Calculated properties

DFT-r2SCAN gives a Mo atom occupying a Si lattice site (Mo$_{\mathrm{Si}}$) in trinickel silicide (Ni$_3$Si) (space group No. 221) a Mo Bader charge of 0.84 e, a magnetic moment on the Mo atom of 0 Bohr magnetons, a trace of the relaxation volume tensor of 5.0 Å³ and a nearest Mo–Ni separation of 2.48 Å. r²SCAN on r²SCAN+rVV10 geometries gives a Mo atom (bonded to O and 4 Cl, and to 2 Si and Ti of the surface) of intact adsorbed MoOCl4 on pristine (001) facet of C54-type TiSi$_2$ (coverage 0.64 per nm²) (remark: the thin slab distorts; the surface is metastable, as it has a lower form; partly dissociated, with a bond stretched by over 18%; at best metastable, as a reacted form is lower) a ground-state q$_{Bader}$(Mo) of 1.33 e, a Mo Bader charge (core-hole state, incl. hole charge) of 0.89 e, a ground-state spin moment on the molybdenum atom of 0.91 Bohr magnetons, a Mo local magnetic moment (spin part, with core hole) of 0.09 Bohr magnetons and a Bader electrons gained by the adsorbate upon core-hole creation (overestimates the charge transfer) of 1.23. r²SCAN on r²SCAN+rVV10 geometries predicts that a surface Mo atom (bonded to O and 10 Mo, and to C of the adsorbate; 1.1 Å below the adsorbate-free surface's top heavy atom; one of 2 alike) beside the adsorbed product of the step InMe3 → InMe2* + Me* on Mo(110), with half a layer of O in threefold hollows (2×1) (coverage 0.89 per nm²) (remark: the product may have lower forms) has a ground-state q$_{Bader}$(Mo) of 0.45 e and a Mo Bader charge (core-hole state, incl. hole charge) of 0.01 e. r²SCAN on r²SCAN+rVV10 geometries gives a Mo atom (in Cl2MoO2; bonded to 2 O and 2 Cl, and to Ge of the surface) of reacted MoO2Cl2 (inserted into a surface Ge-Ge bond) on hydrogen-passivated Ge(100)-2×1 surface with a single H on every dimer atom (coverage 0.78 per nm²) (remark: other products may be lower) a ground-state q$_{Bader}$(Mo) of 2.17 e. DFT-r2SCAN predicts that Mo interstitial in a-CaMgSi$_2$O$_6$ (charge +3, mean over cells) (remark: a learned potential made the glass) has a Bader charge of Mo at the transition state of migration of 1.86 e, a total magnetic moment at the transition state of migration of 3 Bohr magnetons, a d$_{NN}$(Mo) at the migration transition state of 2.05 Å and an E$_{strain}$ of the glass (transition state of migration) of 6.37 eV. r²SCAN on r²SCAN+rVV10 geometries gives a Mo atom (bonded to 2 O and 2 Cl, and to F of the surface) of intact adsorbed MoO2Cl2 on AlN(0001), with three F for every four top Al atoms (coverage 1.00 per nm²) (remark: the slab has an unscreened polarization field; a bond of the surface opens) a ground-state q$_{Bader}$(Mo) of 2.55 e. DFT-r2SCAN predicts that Mo interstitial in a-GeS$_2$ (charge +1, mean over cells' lowest sites) (remark: a learned potential made the glass; the guest binds to a flaw of the glass in some cells) has a net Bader charge of Mo of 1.40 e and a N↑ − N↓ of 3 Bohr magnetons. DFT-r2SCAN predicts that decohesion at a (111) layer of molybdenum atoms substituting for rhodium in rhodium metal (Rh) (space group No. 225) (4.0 Mo per nm² or 1 per 4 primitive cells of the plane, neutral cell, cut between atomic planes 2.19 Å apart, with Mo on the relaxed surface after cleaving) (remark: r2SCAN probably overstates the clean faces' magnetism) has a Mo Bader charge of 0.90 e, a nearest Mo–Rh separation of 2.578 Å and a height of molybdenum relative to the outermost substrate atom of -0.09 Å. DFT-r2SCAN gives vacancy-mediated Mo diffusion in zirconium monocarbide (ZrC) (space group No. 225) (on Zr's site, paired with a vacancy of Zr) a Bader atomic charge of molybdenum in the transition-state configuration of 1.44 e, a magnetic moment of Mo at the transition state of 0 Bohr magnetons, a transition-state relaxation volume of 5.9 Å³ and a closest Mo-C contact in the saddle-point configuration of 1.93 Å. DFT-r2SCAN predicts that vacancy-mediated Mo diffusion in Ni$_2$Al$_3$ (space group No. 164) (on Al's site, paired with a vacancy of Al) has a Bader atomic charge of molybdenum in the transition-state configuration of 0.56 e, a magnetic moment of Mo at the transition state of 1.59 Bohr magnetons, a transition-state relaxation volume of -3.4 Å³ and a closest Mo-Ni contact in the saddle-point configuration of 2.32 Å. r²SCAN on r²SCAN+rVV10 geometries gives a Mo atom (in F6Mo; bonded to 6 F, and to O of the surface) of reacted MoF6 (turned into F6MoO (with O from the slab, on Zn)) on hydroxylated ZnO(10$\bar{1}$0) surface of wurtzite with 3.0 terminal OH, 3.0 bridging OH and 3.0 H$_2$O molecules per nm² (coverage 0.75 per nm²) (remark: other products may be lower; less sure, as electrons probably drifted into a level that the hole pulls down) a Mo Bader charge (core-hole state, incl. hole charge) of 2.71 e and a Bader electrons gained by the adsorbate upon core-hole creation (overestimates the charge transfer) of 0.70.